r²SCAN predicts that YWN2 in Pnma has a ρ_calc of 10.43 g/cm^3, an E_coh of 6.67 eV/atom and a Fermi-level density of states of 0.06 per eV per atom.
r²SCAN+rVV10 gives TaGa in P4/mmm a ρ_calc of 12.90 g/cm^3, an E_compound − E_competing phases of 171 meV atom⁻¹, an E_coh of 5.86 eV/atom and a Fermi-level density of states of 0.40 per eV per atom.
r²SCAN gives Ti2AlN MAX phase a ρ_calc of 4.35 g/cm^3, an E_compound − E_competing phases of -30 meV atom⁻¹, an E_coh of 5.73 eV/atom and a Fermi-level density of states of 0.46 per eV per atom. When it is measured, the density is 4.3 g/cm³ (hexagonal H phase, calculated from lattice parameters).
r²SCAN+U predicts that FeAlTiO5 in Cm has a ρ_calc of 4.02 g/cm^3 and an E_compound − E_competing phases of 58 meV atom⁻¹.
r²SCAN+rVV10 predicts that Ag3SiTe4 in I-42m has a ρ_calc of 5.97 g/cm^3, an E_compound − E_competing phases of 29 meV atom⁻¹, an E_coh of 3.07 eV/atom and a Fermi-level density of states of 0.73 per eV per atom.
r²SCAN gives Pd7Te3 in C2/m a ρ_calc of 10.45 g/cm^3, an E_compound − E_competing phases of 102 meV atom⁻¹, an E_coh of 3.77 eV/atom and a Fermi-level density of states of 0.58 per eV per atom.
r²SCANh predicts that Sn7RuO16 in R-3 has a ρ_calc of 7.62 g/cm^3 and an E_compound − E_competing phases of 120 meV atom⁻¹.
r²SCAN gives YPd4In6 in P-6m2 (ISPIN = 1) a ρ_calc of 8.86 g/cm^3, an E_coh of 3.74 eV/atom and a Fermi-level density of states of 0.374 per eV per atom.
r²SCAN predicts that VCo2B4 in Immm has a ρ_calc of 6.55 g/cm^3, an E_compound − E_competing phases of -4 meV atom⁻¹, an E_coh of 6.07 eV/atom and a Fermi-level density of states of 0.30 per eV per atom.
r²SCAN+rVV10 predicts that Cd5Te4S in R3m has a ρ_calc of 5.62 g/cm^3, an E_compound − E_competing phases of 32 meV atom⁻¹ and an E_coh of 2.50 eV/atom.
r²SCAN+rVV10 gives Zr6CuO in P-1 a ρ_calc of 6.83 g/cm^3, an E_compound − E_competing phases of 92 meV atom⁻¹, an E_coh of 6.10 eV/atom and a Fermi-level density of states of 0.77 per eV per atom.
r²SCAN gives Ca2Ge7O16 in P-4b2 a ρ_calc of 4.66 g/cm^3, an E_compound − E_competing phases of 2 meV atom⁻¹ and an E_coh of 5.19 eV/atom.
r²SCAN predicts that KNa2Sb in Fm-3m has a ρ_calc of 2.99 g/cm^3, an E_compound − E_competing phases of -6 meV atom⁻¹ and an E_coh of 1.98 eV/atom.
r²SCAN gives Mn2NbS6 in C2/m a ρ_calc of 3.68 g/cm^3, an E_compound − E_competing phases of 71 meV atom⁻¹, an E_coh of 4.26 eV/atom and a Fermi-level density of states of 0.35 per eV per atom.
r²SCAN predicts that Hf24Si7CO64 in P-42m has a ρ_calc of 9.12 g/cm^3, an E_compound − E_competing phases of 79 meV atom⁻¹ and an E_coh of 7.42 eV/atom.
r²SCAN+rVV10 predicts that Sc5Ga3 in I4/mcm has a ρ_calc of 4.37 g/cm^3, an E_coh of 4.37 eV/atom and a Fermi-level density of states of 0.736 per eV per atom.
r²SCAN predicts that FePtSb4 in P21/c has a ρ_calc of 9.15 g/cm^3, an E_compound − E_competing phases of 59 meV atom⁻¹, an E_coh of 3.63 eV/atom and a Fermi-level density of states of 0.21 per eV per atom.
r²SCAN predicts that GdCuGa2 in Cmcm has a ρ_calc of 8.37 g/cm^3, an E_compound − E_competing phases of 46 meV atom⁻¹, an E_coh of 3.92 eV/atom and a Fermi-level density of states of 0.27 per eV per atom.
r²SCAN predicts that BaAu12 in I4/mmm has a ρ_calc of 16.18 g/cm^3, an E_compound − E_competing phases of 14 meV atom⁻¹, an E_coh of 3.50 eV/atom and a Fermi-level density of states of 0.21 per eV per atom.
HSEsol gives Ca7Ag16InTe16 in P-3m1 a ρ_calc of 6.50 g/cm^3 and an E_compound − E_competing phases of 18 meV atom⁻¹.
r²SCAN gives Ta2TeS3 in P3m1 a ρ_calc of 7.24 g/cm^3, an E_compound − E_competing phases of 72 meV atom⁻¹, an E_coh of 5.48 eV/atom and a Fermi-level density of states of 0.50 per eV per atom.
r²SCAN predicts that PuCuAl in P-62m has a ρ_calc of 9.71 g/cm^3, an E_compound − E_competing phases of 47 meV atom⁻¹, an E_coh of 3.87 eV/atom and a Fermi-level density of states of 0.73 per eV per atom.
r²SCAN predicts that NiCu2 in P-3m1 has a ρ_calc of 9.31 g/cm^3, an E_compound − E_competing phases of 21 meV atom⁻¹, an E_coh of 4.13 eV/atom and a Fermi-level density of states of 0.47 per eV per atom.
r²SCAN predicts that TbPd2Sn in Fm-3m has a ρ_calc of 10.55 g/cm^3, an E_compound − E_competing phases of 23 meV atom⁻¹ and a Fermi-level density of states of 0.48 per eV per atom.
r²SCAN predicts that LaB2C2 in P4/mbm (ISPIN = 1) has a ρ_calc of 5.27 g/cm^3, an E_coh of 6.83 eV/atom and a Fermi-level density of states of 0.178 per eV per atom.
HSE06 predicts that Cu8Ti15NbO40 in P1 has a ρ_calc of 4.76 g/cm^3 and an E_compound − E_competing phases of 68 meV atom⁻¹.
r²SCAN+U gives MnPd3O6 in Cmmm a ρ_calc of 6.99 g/cm^3 and an E_compound − E_competing phases of 13 meV atom⁻¹.
r²SCAN+rVV10 predicts that tetradymite-type Sb2Te2Se has a ρ_calc of 6.18 g/cm^3 and an E_coh of 2.86 eV/atom.
r²SCAN gives cubic Lu2O3 (ISPIN = 1) a ρ_calc of 9.51 g/cm^3 and an E_coh of 7.30 eV/atom. Experimentally, Lu2O3 (cubic, Ia-3) has a density of 9.41 g/cm³ (298 K).
r²SCAN gives Gd3YTa12O36 in Cm a ρ_calc of 8.44 g/cm^3, an E_compound − E_competing phases of 1 meV atom⁻¹ and an E_coh of 7.41 eV/atom.
r²SCAN+rVV10 predicts that Dy4GeTe3 in Cmmm has a ρ_calc of 8.25 g/cm^3, an E_compound − E_competing phases of 5 meV atom⁻¹ and a Fermi-level density of states of 0.35 per eV per atom.
r²SCAN predicts that TmPd5Si in P4/mmm has a ρ_calc of 10.82 g/cm^3, an E_compound − E_competing phases of -23 meV atom⁻¹ and a Fermi-level density of states of 0.14 per eV per atom.